DFT results

Crystal, Symmetry, Method, Result
cesium sodium iron fluoride Cs₂NaFeF₆, "Fm3̄m, cubic", r2SCAN+U, average Bader volume of Cs 30.6 Å3; average Bader volume of Na 8.7 Å3; average Bader volume of Fe 7.3 Å3; average Bader volume of F 14.8 Å3
Pd3CuZn12, P4/mmm, DFT (r2SCAN), ΔEf -0.28 eV atom⁻¹
AgAu7Ga2Sb2, I4/mmm, DFT (r2SCAN), avg. Bader charge (Ag) 0.27 e; avg. Bader charge (Au) -0.39 e; avg. Bader charge (Ga) 0.71 e; avg. Bader charge (Sb) 0.53 e
YHfP2, R-3m, DFT (r2SCAN), electric field gradient Vzz at Y 0.64 ×10²¹ V/m²; electric field gradient asymmetry η at the yttrium nucleus 0.00; electric field gradient Vzz at Hf -3.43 ×10²¹ V/m²; electric field gradient asymmetry η at the hafnium nucleus 0.00; Hf NQCC (absolute value) 279 MHz; highest nuclear quadrupole resonance frequency of hafnium 59.9 MHz
intermetallic CaPdPtIn₅, "Imm2, orthorhombic", DFT (r2SCAN), absorptive part of the interband relative permittivity at 3 eV 11; absorptive part of the interband relative permittivity at 5 eV 4.7
hafnium aluminum germanide Hf₂AlGe₃, "Amm2, orthorhombic", DFT (r2SCAN), electronic density of states at the Fermi level N(EF) 0.23 per eV per atom
lithium calcium plutonium chloride LiCaPuCl₆, "P3̄1c, trigonal", r2SCAN+rVV10, modulus of the Pu atomic spin moment with SO coupling 4.55 Bohr magnetons; net spin moment μS from a spin-orbit calculation 4.86 μB per formula unit
intermetallic MnAu₁₂Al₆, "R3̄, rhombohedral", DFT (r2SCAN), shortest Au–Al distance 2.56 angstrom; shortest Mn–Au distance 2.75 angstrom
CsRaSiO₃(OH), "P2₁, monoclinic", DFT (r2SCAN), per-atom electron population of the occupied O(2p) states 5.3; occupied O 2p band center relative to the valence band maximum -1.99 eV
actinium aluminum tungsten oxide AcAlWO₆, "P3̄1c, trigonal", DFT (r2SCAN), electric field gradient Vzz at W 2.90 ×10²¹ V/m²; electric field gradient asymmetry η at the tungsten nucleus 0.00; electric field gradient Vzz at O 2.02 ×10²¹ V/m²; electric field gradient asymmetry η at the oxygen nucleus 0.31; O NQCC (absolute value) 1.25 MHz; highest nuclear quadrupole resonance frequency of oxygen 0.368 MHz
Sr4CdF10, I4/m, r2SCAN + spin-orbit coupling, spin splitting of the valence band 0.00 meV; spin-splitting coefficient αVB 0.00 eV Å; spin-orbit-induced spin splitting in the conduction band 0.00 meV; spin-splitting coefficient α for conduction electrons 0.00 eV Å
magnesium manganese sulfide Mg₅MnS₆, "C2/m, monoclinic", DFT (r2SCAN), CBM effective mass 2.20 m0
intermetallic In₄GaBi, "P4/mmm, tetragonal", DFT (r2SCAN), absorptive part of the interband relative permittivity at 3 eV 7.3; absorptive part of the interband relative permittivity at 5 eV 1.5
intermetallic TiRhPdIn, "F4̄3m, cubic", DFT (r2SCAN), ratio of absorption cross-section to particle volume for a small sphere suspended in water at wavelengths of 400 to 700 nm 11 μm²/μm³; ratio of absorption cross-section to particle volume for a small sphere suspended in water at wavelengths of 700 to 1350 nm 6.6 μm²/μm³
cerium mercury vanadium oxide CeHgV₂O₈, "I4̄m2, tetragonal", DFT (r2SCAN), electron effective mass mn* (density of states) 46 m0; NC (300 K) 7.9e+21 per cm³; splitting between the lowest and second-lowest conduction bands 0.00 eV; valence-band hole effective mass 6.5 m0; hole DOS effective mass 16 m0; effective density of states for holes at room temperature 1.6e+21 per cm³
hexagonal antiperovskite Ba3SbN, P63/mmc, r2SCAN+rVV10, avg. Bader charge (Ba) 1.24 e; avg. Bader charge (Sb) -1.93 e; avg. Bader charge (N) -1.78 e